Simulation summary

| Compound | Symmetry | Case | Method | Remark | Result |
|---|---|---|---|---|---|
| HfZrO4 | Pc | Mg on Hf's site next to Ti on Hf's site, polar orthorhombic phase, Hf and Zr in alternate (001) planes, charge -2, atom: Ti with 7 O at 1.80 to 2.46 Å, part of the defect | r²SCAN ΔSCF | such values missed their lab check, which had only other elements | ΔEB(Ti 2p) relative to Ti_Hf (q = 0) -0.57 eV; Ti 2p BE shift due to initial-state effects, relative to the Ti-on-Hf defect at q = 0 -0.61 eV; Ti 2p XPS shift due to final-state effects (referenced to titanium substituting for hafnium in the 0 charge state) 0.04 eV |
| baddeleyite-type HfO₂ | - | Ti–C defect pair (Ti_Hf–C_O), charge +2, on the O site with 3 Hf at 2.04 to 2.14 Å, atom: Ti with 6 O at 1.95 to 2.32 Å and 1 C at 1.98 Å, part of the defect | r²SCAN ΔSCF | such values missed their lab check, which had only other elements | ΔEB(Ti 2p) relative to Ti_Hf (q = 0) -1.01 eV; Ti 2p BE shift due to initial-state effects, relative to the Ti-on-Hf defect at q = 0 -1.10 eV; Ti 2p XPS shift due to final-state effects (referenced to titanium substituting for hafnium in the 0 charge state) 0.09 eV |
| rutile TiO2 | P42/mnm | Ir on Ti's site, charge -1, atom: Ti with 6 O at 1.90 to 2.00 Å, 2.9 Å from the defect | HSE06 ΔSCF on r²SCAN geometries | such values missed their lab check, which had only other elements | Ti 2p core-electron binding energy shift (ΔCEBE) relative to the pristine lattice -0.49 eV |
| 2H-MoS₂ | - | Ti–Cl defect pair (Ti_Mo–Cl_S), 2H polytype, at the measured lattice, charge -1, atom: Ti with 5 S at 2.39 to 2.40 Å and 1 Cl at 2.47 Å, part of the defect | PBEsol ΔSCF on r²SCAN geometries | such values missed their lab check, which had only other elements | ΔEB(Ti 2p) relative to Ti_Mo (q = -2) 0.61 eV |
| TiN(001)/a-ZrO₂/TiN(001) stack with 5.2 extra O atoms per nm² | - | Ti atom (bonded to 3 O at 1.90 to 2.24 Å and 4 N at 2.01 to 2.64 Å; bonded to the added O; 0.5 Å outside the electrode's outer plane) at O on N's site (in the electrode's outer plane) in a stack | PBEsol ΔSCF on r²SCAN geometries | atoms' shifts narrowly missed their lab check; one small model of the interface | EB(Ti 2p, with defect) − EB(Ti 2p, same atom without defect) 0.10 eV; contribution of initial-state effects to the titanium 2p XPS shift compared with the same atom without the defect 0.19 eV; final-state term of ΔEB(Ti 2p) relative to the same atom in the defect-free model -0.09 eV |